DFT results

Cl-terminated Si(001)-(2×1) under +3.0% biaxial strain, reaction H(g) + Cl* → HCl(g) (abstraction by a radical) at a surface Si atom, lateral cell area of 2.51 nm² / HSE06-D3(BJ)//r²SCAN+rVV10 with a ωB97M-V cluster correction (remark: not checked against measurements) / adsorption energy before reaction, E(adsorbed) − E(separated): 0.01 eV / reaction energy from separated reactants to separated products: -0.30 eV / E(adsorbed products) − E(separated reactants), before desorption: -0.54 eV / product desorption energy: 0.24 eV
CH3CH2CH3/Mo(110) / optB88-vdW//rev-vdW-DF2 (remark: the same calculation in rev-vdW-DF2 missed its lab check on binding energies) / harmonic free energy of adsorption at 10 Pa and 200 °C: 0.63 eV / harmonic free energy of adsorption at 10 Pa and 300 °C: 0.84 eV / harmonic free energy of adsorption at 10 Pa and 400 °C: 1.06 eV
self-trapped holes (a peroxide at charge +2) in amorphous InGaZnO4 of low density (5.24 g/cm³), on atoms within a few Å of an O site at the top of the valence band, originally bonded to In at 2.06 Å, In at 2.08 Å, In at 2.09 Å, Fermi level at the conduction band minimum, against the perfect film / HSE06 (relaxed in HSE06) (remark: a learned potential made the glass; not checked against measurements, and a related check on crystals missed; one site in one model; includes a lasting rearrangement of the glass) / charged-state formation energy (q = +2): 3.25 eV
junction of two (111)-oriented face-centered cubic rhodium crystals separated by 4 atomic planes of (110)-oriented body-centered cubic tantalum, stack listed bottom to top, 11:9:11 surface unit cells, maximum strain 0.4%, twist between close-packed rows of successive crystals 5° then 5°, leads aligned / DFT (r2SCAN) (remark: this method missed its lab check; an idealized interface; it has moments that may be an artifact) / work of adhesion between the tantalum and the upper rhodium: 5.61 J/m^2
TaH2Cp adsorbed on N-terminated ε-TaN(10-11) / rev-vdW-DF2 / net atoms-in-molecules (AIM) charge of the adsorbate: 0.31 e / work function change upon adsorption at one adsorbate per 1.12 nm²: -0.47 eV / ω_max of the adsorbate (harmonic): 3166 cm⁻¹
extra O atom at an interstitial site in a stack of monoclinic HfO2(010) between W(110) electrodes, interface 2, 10.2 Å between the defect and the outermost electrode plane, in m-phase HfO2, 9.4·10¹³ cm⁻² / hybrid DFT (HSE06) (remark: one site in one model) / formal charge state of the defect at the electrode's EF: -2 e / number of electrons transferred from the defect to the electrode (Bader): -0.57 / distance from the O atom to its nearest bonded neighbour, Hf: 2.04 Å / Bader effective charge of the O atom (negative = electrons gained): -1.34 e
Si0.5Ge0.5(100)-(2×1), with one H on each dimer atom, surface Si atom (bonded to H, Si and Ge, and to Br of the adsorbate; level with the adsorbate-free surface's top heavy atom) beside reacted Br2 (split into Br (on Ge) and Br (on Si)), coverage 0.82 per nm² / r²SCAN on r²SCAN+rVV10 geometries (remark: one random arrangement of the alloy; other products may be lower) / Bader atomic charge q(Si) in the electronic ground state: 1.31 e / atoms-in-molecules (AIM) charge on Si with the core vacancy present and its charge counted: 0.21 e
AuPb2 (I4/mcm), r2SCAN structure / DFT (PBEsol) / G/A (ballistic) across (001): 0.463 ×10¹⁵ S/m² / G/A (ballistic) across (100): 0.496 ×10¹⁵ S/m² / G/A (ballistic) across (110): 0.515 ×10¹⁵ S/m² / G/A (ballistic) across (101): 0.475 ×10¹⁵ S/m² / G/A (ballistic) across (111): 0.493 ×10¹⁵ S/m²
one Sn atom on free-standing graphene with a divacancy whose 4 rim atoms are alternately substituted by N and O / HSE06+rVV10 on r²SCAN+rVV10 geometries (remark: not checked against measurements) / Eb for penetration through the sheet, from the landing site: 2.21 eV
bare amorphous HfO2, etch step CCl4(g) → CCl3 (near the surface, with no covalent bond to it) + Cl (on 1 Hf), where the CCl3 is held as a cation (CCl4 breaking its C-Cl bond), 1.19 nm² cell / transition-state theory on rev-vdW-DF2//r²SCAN+rVV10 (remark: not checked against measurements; one patch of a glass that a learned potential made) / log10 r (r in s⁻¹ per free site) from the gas phase at 1 Torr, 250 °C: 3.7 / log10 r (r in s⁻¹ per free site) from the gas phase at 1 Torr, 600 °C: 3.1 / log10(k/s⁻¹) from the adsorbed state at 25 °C: 5.2 / log10(k/s⁻¹) from the adsorbed state at 250 °C: 8.5 / log10(k/s⁻¹) from the adsorbed state at 600 °C: 10.2
initial complex of AlH(CH3)2 with AlI3 on the gas-phase ligand-exchange pathway to Al(CH3)2I + AlHI2, spin-zero state / PW6B95-D3(BJ)//ωB97X-D3(BJ) (remark: not checked against measurements) / ΔH_298 with respect to the isolated reactants: -106.4 kJ/mol
(101)-oriented alpha-cristobalite SiO2 with 4.9 Q3 Si-OH surface sites per nm², band of the bend of CH bonded to two C and Ru (mixed with the C-C stretch of CH bonded to two C and Ru; the 4th highest in wavenumber of 5 such; 2 modes per cell) at the reacting site after the step O-H* + Ru(EtCp)(dmpd) → O-Ru(EtCp)* + Hdmpd (dmpd = 2,4-dimethylpentadienyl), A_cell = 1.6 nm² / r²SCAN+rVV10 (remark: the product may have lower forms) / proportion of the band due to the named motion: 60 %